{"formula": "intermetallic CrCo₄Ga₃", "sg": "P4/mmm, tetragonal", "case": "Sn substituting for Ga (SnGa) (14-fold site), 16.7% Sn", "xc": "DFT-PBEsol", "remark": "doubtful: the average over energy may be far from the value at the Fermi level itself, and can even change the other way", "spin polarisation near the Fermi level [%]": 37.63}
{"formula": "Ti2CrIr", "sg": "P4/mmm", "case": "Ag substituting for Ir, 1 in 8", "xc": "r²SCAN+rVV10", "remark": "doubtful: the cells may be in different spin or electronic states, so their differences needn't come from the stated change", "density of states N(E) averaged over approximately EF ± 0.4 eV [states/eV per atom]": 0.674, "net spin magnetization integrated over the cell [μ_B]": 6.485}
{"formula": "intermetallic CaAu₂AgAl₂", "sg": "P3̄m1, trigonal", "xc": "MACE-MPA-0 (machine-learned potential)", "C44 [GPa]": 26.89, "Poisson's ratio νH in the Hill approximation": 0.295, "polycrystalline P-wave velocity [km s⁻¹]": 3.580, "shear sound speed (polycrystalline) [km s⁻¹]": 1.930, "Debye temperature from elastic constants [K]": 236.5}
{"formula": "Rb₃TaSe₂Po₂", "sg": "Fmm2, orthorhombic", "case": "(110) surface, 21.2 Å film", "xc": "DFT-HSE06", "mean nearest-neighbour (NN) spacing [angstrom]": 2.867, "distance between the top and bottom atomic planes of the slab [angstrom]": 20.31, "smallest interatomic separation [angstrom]": 2.354}
{"formula": "ZnGePAs", "sg": "Cc, monoclinic", "xc": "DFT-PBEsol", "Zn–neighbour distance averaged over the 4 closest atoms [angstrom]": 2.391}
{"formula": "FrAsH", "sg": "C2/m, monoclinic", "xc": "DFT-HSE06", "remark": "doubtful: it includes the strain energy of another functional's geometry", "formation energy from the elements [eV per atom]": -0.30}
{"formula": "strontium telluride (SrTe₂)", "sg": "I4/mcm, tetragonal", "case": "(100) surface, 3.5 Å film", "xc": "N12-SX", "calculated minimum direct band gap [eV]": 1.613}
{"formula": "intermetallic CaSc₄Pd₅", "case": "(110) slab, about 9 Å thick (on the ordered crystal's own axes)", "xc": "mBEEF", "E_vac − EF [eV]": 3.47}
{"formula": "iron silicide (Fe₇Si)", "sg": "I4/mmm, tetragonal", "case": "(100) surface, 9.8 Å film", "xc": "HISS", "remark": "doubtful: the cells may be in different spin or electronic states, so their differences needn't come from the stated change", "E_vac − EF [eV]": 4.54}
{"formula": "AgBi₂O₃F", "sg": "P2₁/m, monoclinic", "case": "(010) surface, 7.1 Å film", "xc": "DFT-r2SCAN", "CBM depth below vacuum [eV]": 2.67}
{"formula": "Mg4Pd3In", "sg": "P4/mmm", "case": "Al substituting for Mg, 1 in 16", "xc": "TM", "remark": "doubtful: it includes the strain energy of another functional's geometry", "substitutional energy [eV]": -0.26}
{"formula": "intermetallic Ti₄NiAgAl₆", "sg": "Imm2, orthorhombic", "case": "neutral vacancy on the Al sublattice (VAl) (site 2 of 6), 24-atom cell", "xc": "HSEsol", "density of states N(E) averaged over approximately EF ± 0.4 eV [states/eV per atom]": 0.408, "spin polarisation near the Fermi level [%]": -4.08, "net spin magnetization integrated over the cell [μ_B]": 4.776, "highest spin moment of any atom [μ_B]": 0.895}
{"formula": "WInO4", "sg": "Pmmm", "xc": "PET-OMAD-S (machine-learned potential)", "bulk modulus K [GPa]": 185}
{"formula": "BaPdGa6", "sg": "P4/mmm", "case": "In substituting for Pd, 1 in 4", "xc": "r²SCAN-L", "remark": "doubtful: it includes the strain energy of another functional's geometry", "substitutional energy [eV]": 1.57}
{"formula": "magnesium ruthenium oxide (MgRuO₄)", "sg": "P2₁/c, monoclinic", "case": "(001) surface, 10.0 Å film", "xc": "DFT-PBEsol", "density of states N(E) averaged over approximately EF ± 0.2 eV [states/eV per atom]": 0.798}
{"formula": "Zn₆SSe₅", "sg": "Pmm2, orthorhombic", "case": "neutral interstitial O (Oᵢ), 24-atom cell, from the pure elements", "xc": "r²SCAN+D3(BJ)", "energy of formation [eV]": 0.11}